With r²SCAN+rVV10, we obtain for an unsupported (112) nanosheet comprising 8 cationic layers of t-HfO2 (P42/nmc) (indexed on a 3.6 × 3.6 × 5.2 Å cell, with 1 NH3 taken up on each face per 36 Å² cell) (remark: not checked against measurements; it may have no barrier to the lower form; only metastable) an average cation Bader charge in cation layer 1 from the surface (averaged over both surfaces) of 2.61 e, an average cation Bader charge in cation layer 2 from the surface (averaged over both surfaces) of 2.65 e, an average cation Bader charge in cation layer 3 from the surface (averaged over both surfaces) of 2.68 e and an average cation Bader charge in cation layer 4 from the surface (averaged over both surfaces) of 2.67 e.

Calculations on a free-standing (-111) film of 5 cation layers cut from monoclinic (P21/c) Hf0.5Zr0.5O2 (Hf and Zr in alternate planes, with 5 H2O taken up on each face per 44 Å² cell) with r²SCAN+rVV10 (remark: not checked against measurements; some molecules are loosely bound and turn easily; sensitive to the arrangement of H) yield a layer-averaged cation Bader charge (cation layer 1, numbered from the side with the higher vacuum level) of 2.67 e, a layer-averaged cation Bader charge (cation layer 2, numbered from the side with the higher vacuum level) of 2.67 e, a layer-averaged cation Bader charge (cation layer 3, numbered from the side with the higher vacuum level) of 2.67 e, a layer-averaged cation Bader charge (cation layer 4, numbered from the side with the higher vacuum level) of 2.66 e and a layer-averaged cation Bader charge (cation layer 5, numbered from the side with the higher vacuum level) of 2.67 e.

Calculations on a substrate-free ZrO2 film 4 cation layers thick, cut parallel to the (001) plane of the monoclinic P21/c crystal (with 2 × (O replaced by 2 F) on each face per 27 Å² cell) with r²SCAN+rVV10 (remark: not checked against measurements) yield an average cation Bader charge in cation layer 1 from the surface (averaged over both surfaces) of 2.77 e and an average cation Bader charge in cation layer 2 from the surface (averaged over both surfaces) of 2.68 e.

Calculations on free-standing wz-AlN(0001) (bulk space group P6_3mc, thickness of 6 cation layers) (2×2 cell, with 2 × (Cl⁻ added on the positive face and H⁺ added on the negative face) per 33 Å² cell) with r²SCAN+rVV10 (remark: not checked against measurements) yield a mean QTAIM charge of the cations in cation plane 1 from the surface at the positive end of the polarization of 2.41 e, a mean QTAIM charge of the cations in cation plane 2 from the surface at the positive end of the polarization of 2.42 e, a mean QTAIM charge of the cations in cation plane 3 from the surface at the positive end of the polarization of 2.42 e, a mean QTAIM charge of the cations in cation plane 4 from the surface at the positive end of the polarization of 2.42 e, a mean QTAIM charge of the cations in cation plane 5 from the surface at the positive end of the polarization of 2.42 e and a mean QTAIM charge of the cations in cation plane 6 from the surface at the positive end of the polarization of 2.42 e.